Simulation summary

With r2SCAN+rVV10, we obtain for (ClF₂)(AsF₆) (space group No. 15) a hole effective mass mh* at 6° to the [101] axis of 15 m0, a hole effective mass mh* at 6° to the [10−1] axis of 16 m0 and a hole effective mass along the b axis of 20 m0.
Calculations on C₂₀H₂₂CuO₄ (space group No. 2) with r2SCAN+rVV10 yield a mh at 9° to [100] of 4.8 m0 and an effective hole mass along a direction 11 degrees from the crystallographic b axis of 26 m0.